Formula  Symmetry  Case  Functional  Remark  Result
As₄CdZn  F222  superlattice period 1 + 1  r²SCAN  -  elastic Debye temperature θD 253.7 K
Mo3W3Si2  R-3  2 + 2 superlattice  vdW-DF3-opt1  -  E_f -0.19 eV/atom
SSb₃Te  P2/m  superlattice period 1 + 1  PBEsol  -  E_f -0.06 eV/atom
L12 Pd₃Sn  -  -  LAK  doubtful: it includes the strain energy of another functional's geometry  E_f -0.37 eV/atom
B2 TaW  -  -  PBEsol  doubtful: two programs disagree under PBEsol  n(589 nm) 2.814; imaginary refractive index (589 nm) 2.895; imaginary refractive index (193 nm) 3.601
MgPbSnTe₃  P3m1  -  r²SCAN  doubtful: it includes the strain energy of another functional's geometry  E_f -0.55 eV/atom
CoFeGa₂Ir₂Mn₂  P-4m2  -  r²SCAN  -  largest atomic spin magnetic moment 3.477 Bohr magnetons
CsKN₄NbV  Pmm2  superlattice period 2 + 2  SevenNet-0 (machine-learned potential)  -  E_f -0.79 eV/atom
Pt2B  Pnnm  -  HSE06  -  theoretical bandgap 0.00 eV
Al₃CoNi₂Pt₂  R3m  -  PBEsol  -  E_f -0.60 eV/atom
C₃N₆ScY  Cm  superlattice period 1 + 1  HSE06  -  theoretical bandgap 3.24 eV
Ba₂BiN₆Sc  P4/mmm  superlattice period 2 + 2  HSE06  -  E_f 0.79 eV/atom
CoFe₄NiPt₆  P4/mmm  superlattice period 2 + 2  HSE06  -  theoretical bandgap 0.00 eV
GdPd₂Zr₂  I4/mmm  -  PET-OMat-S (machine-learned potential)  -  E_f -0.46 eV/atom
AlRuTi  Pmmm  superlattice period 1 + 1  MS-PBEl  -  volume per atom 14.6 Å3/atom
AlPSi  P3m1  -  PBEsol  -  volume per atom 20.5 Å3/atom
TaTiCo2  P4/mmm  1 + 1 superlattice  RPA@PBEsol  doubtful: it includes the strain energy of another functional's geometry  E_f -0.20 eV/atom
AgAu₈CuIn₂  Pmmm  superlattice period 1 + 1  HSE06  -  theoretical bandgap 0.00 eV
Au₂BaSi₂Sr  P-6m2  superlattice period 3 + 3  PBEsol  -  E_f -0.64 eV/atom
FeMnZn₂Zr₄  Pmma  superlattice period 2 + 2  r²SCAN  -  589 nm reflectivity 55.27 %; n(589 nm) 3.846; imaginary refractive index (589 nm) 3.302; n(193 nm) 1.187; imaginary refractive index (193 nm) 2.311
Ge₄SSeTe₂  Pm  superlattice period 1 + 1  LAK  doubtful: the gap is so narrow that the bands may be inverted  electron effective mass m* 0.22 m_e
MgAgAs-type PdSbYb  -  -  HSE06  -  theoretical bandgap 0.00 eV
Ag₂AlGaO₄  P-6m2  superlattice period 2 + 2  OFR2  -  electron effective mass m* 0.44 m_e
K₂SSeTl₂  P2₁/c  superlattice period 2 + 2  r²SCAN  -  volume per atom 31.8 Å3/atom
Cu₂HgS₂SbSe₂  Cm  superlattice period 2 + 2  r²SCAN  doubtful: the average over energy may be far from the value at the Fermi level itself, and can even change the other way  D(E) averaged from about 0.4 eV below to about 0.4 eV above EF 0.354 states/eV per atom
Bi₂GeHg  I-42d  -  SevenNet-l3i5 (machine-learned potential)  -  E_f 0.17 eV/atom
La2Ni2SnSiN2  P4mm  1 + 1 superlattice  HSE06  -  D(E) averaged from about 0.4 eV below to about 0.4 eV above EF 0.314 states/eV per atom
Cu₆LiPd  P4/mmm  superlattice period 1 + 1  r²SCAN  -  volume per atom 12.0 Å3/atom
Bi₂Po₃  -  two-dimensional crystal  LDA  -  ionisation energy 5.05 eV
Al₂CdY₃  P4/mmm  -  OFR2  doubtful: it includes the strain energy of another functional's geometry  E_f -0.43 eV/atom
B₃CrNb  C2/m  superlattice period 2 + 2  optPBE-vdW  doubtful: it includes the strain energy of another functional's geometry  E_f -0.51 eV/atom
antiperovskite OSnSr₃  Pm-3m  -  PBEsol  -  E_f -1.59 eV/atom